Calculated properties

[r2SCAN+rVV10] ZrSn3Se8 (P-1), substitutional Cl on the Se site (site 1 of 4), 1 out of 16: ΔE_sub = -1.29 eV
[PET-OMat-S+D3(BJ) (machine-learned potential)] ZnHfN2 (P3m1), substitutional Si on the N site (6-fold site), 1 out of 18: ΔE_sub = 4.50 eV
[PET-OMat-S+D3(BJ) (machine-learned potential)] AsS2 (P21), substitutional Si on the S site (site 1 of 8), 1 out of 16: ΔE_sub = 2.05 eV
[PBEsol+D3(BJ)] In5GaN6 (R3), substitutional C on the N site (site 4 of 4), 1 out of 12 (remark: doubtful: it includes the strain energy of another functional's geometry): ΔE_sub = 3.66 eV
[r2SCAN+SOC] AgCuZnGeTe4 (I-4), substitutional Ga on the Zn site, 1 out of 5 (remark: doubtful: it includes the strain energy of another functional's geometry): ΔE_sub = 0.50 eV
[DFT (r2SCAN)] V2GaC (P63/mmc), substitutional Cu on the Ga site, 1 out of 8: ΔE_sub = 1.00 eV
[MACE-MPA-0 (machine-learned potential)] HgZn2SSe2 (P3m1), substitutional Li on the Hg site, 1 out of 4: ΔE_sub = -1.81 eV
[r2SCAN+rVV10] Tl2TeCl2Br4 (C2/m), Cd substituting for Tl, 1 in 8: ΔE_sub = 1.61 eV
[DFT (r2SCAN)] cubic CaSiO3 perovskite, substitutional Gd on the Ca site, 1 out of 8: ΔE_sub = 2.29 eV
[hybrid DFT (HSE06)] ScRh2Pt (P4/mmm), Ti substituting for Sc, 1 in 8 (remark: doubtful: it includes the strain energy of another functional's geometry): ΔE_sub = 0.14 eV
[TM] Ta5Mo3 (I4mm), substitutional vanadium on the Ta site (site 1 of 4), 1 out of 20 (remark: doubtful: it includes the strain energy of another functional's geometry): ΔE_sub = 0.28 eV
[r2SCAN+D3(BJ)-ATM] TaWMo2Se8 (Imm2), Al substituting for Mo, 1 in 4: ΔE_sub = 2.81 eV